Computed values

r²SCAN+rVV10 predicts that triclinic C20H24N2 in P-1 has a first-neighbor distance r(C–H) of 1.08 Å, a first-neighbor distance r(C–N) of 1.28 Å and a C–C nearest-neighbor distance of 1.39 Å. DFT-r2SCAN predicts that tetragonal GeP in I4mm has a plasma energy of 8.21 eV, a square root of the mean-square Fermi velocity of 15.1 ×10⁵ m/s, a ρ·λ of 11.2 ×10⁻¹⁶ Ω m², a minimum plasma frequency of 3.11 eV, a ħω_p (max) of 9.81 eV and a ρ × λ (best axis) of 7.94 ×10⁻¹⁶ Ω m².